First-principles data

According to PW91, InGa2AlO6 (Cm) has a hole mass (harmonic mean over directions) of 5.525 m_e.
At the revPBE level, trigonal La₃YO₆ (P3m1, No. 156) (-3% uniaxial strain along [1-100]) (remark: doubtful) shows a hole mass (harmonic mean over directions) of 2.019 m_e.
According to RPBE, rhombohedral LiInAsCl (R3m, No. 160) (remark: doubtful) has a hole mass (harmonic mean over directions) of 0.202 m_e.
At the WC level, monoclinic CsSrI₃ (Cm, No. 8) (remark: doubtful) shows a hole mass (harmonic mean over directions) of 1.333 m_e.
According to PBEsol, cubic Cs₂PdF₆ (Fm3̄m, No. 225) (-1% uniaxial strain along [111]) (remark: doubtful) has a hole mass (harmonic mean over directions) of 5.732 m_e.
At the PBE level, monoclinic LaY₂LuO₆ (Cm, No. 8) (+1.5% biaxial strain in the (100) plane, other dimensions held) (remark: doubtful) shows a hole mass (harmonic mean over directions) of 2.148 m_e.
At the PBE level, orthorhombic AlPb₂NbO₆ (Pmm2, No. 25) shows a hole mass (harmonic mean over directions) of 0.527 m_e.
According to LDA, monoclinic Bi₄Ti₃O₁₂ (C2/m, No. 12) (+0.8% biaxial strain in the (001) plane) has a hole mass (harmonic mean over directions) of 1.690 m_e.
According to PBEsol, Li2TaNbO6 (C2/m) (remark: doubtful) has a hole mass (harmonic mean over directions) of 1.484 m_e.
At the LDA level, monoclinic ordered Sn₀.₆₂₅Ge₀.₃₇₅O (Cm, No. 8) (remark: doubtful: the cell's symmetry or starting geometry may have kept it from a lower structure) shows a hole mass (harmonic mean over directions) of 1.096 m_e.
According to PBE, trigonal ordered Mg₀.₅Zn₀.₅O (P3m1, No. 156) has a hole mass (harmonic mean over directions) of 0.816 m_e.
At the PBE+D3(BJ) level, trigonal PbMgSSe (P3m1, No. 156) shows a hole mass (harmonic mean over directions) of 0.314 m_e.
At the PBE level, cubic BaZrO3 (Pm-3m) (+1.5% uniaxial strain along [001]) (remark: doubtful) shows a hole mass (harmonic mean over directions) of 1.276 m_e.
According to PBE, orthorhombic ordered Hf₀.₂₅Zr₀.₇₅O₂ (Immm, No. 71) has a hole mass (harmonic mean over directions) of 2.036 m_e.
At the PBE level, orthorhombic SnGeTi₂O₈ (Pmmm, No. 47) (+0.8% uniaxial strain along [001]) shows a hole mass (harmonic mean over directions) of 1.684 m_e.
At the mBJ level, monoclinic HgZn₅Se₆ (Pm, No. 6) (+2% biaxial strain in the (001) plane, other dimensions held) shows a hole mass (harmonic mean over directions) of 0.455 m_e.
According to GLLB-SC, trigonal ordered In₀.₅Al₀.₅Sb (P3m1, No. 156) has a hole mass (harmonic mean over directions) of 0.134 m_e.
According to LDA, rhombohedral Ga₄TeSe₂S (R3m, No. 160) has a hole mass (harmonic mean over directions) of 0.327 m_e, a shear modulus (Hill average) of 20.37 GPa, a Young's modulus (Hill average) of 50.47 GPa, an elastic constant C11 of 100.6 GPa and an elastic constant C12 of 25.82 GPa.
At the r2SCAN level, orthorhombic CdZn₂Te₃ (C222₁, No. 20) shows a hole mass (harmonic mean over directions) of 0.222 m_e.
According to PBEsol, monoclinic TaNbO₅ (P2₁/m, No. 11) (-4.5% biaxial strain in the (001) plane) (remark: doubtful) has a hole mass (harmonic mean over directions) of 1.988 m_e.
At the PBEsol level, rhombohedral ordered Sc₀.₈In₀.₂N (R3̄m, No. 166) (+1.5% uniaxial strain along [11-20], other dimensions held) shows a hole mass (harmonic mean over directions) of 0.394 m_e, an energy relative to the unstrained cell of 3.071 meV/atom and a uniaxial stress, positive in tension of 5.945 GPa.
According to PBE+D3(BJ), monoclinic ordered MoS₀.₂₅Se₁.₇₅ (Pm, No. 6) (+1.5% biaxial strain in the (001) plane) has a hole mass (harmonic mean over directions) of 0.813 m_e.
At the mBJ level, tetragonal ScGaAlN₃ (I4mm, No. 107) (on the lattice of ScInAlN3) shows a hole mass (harmonic mean over directions) of 0.419 m_e.
At the SCAN level, tetragonal CdSc₂S₄ (I4̄, No. 82) shows a hole mass (harmonic mean over directions) of 2.457 m_e.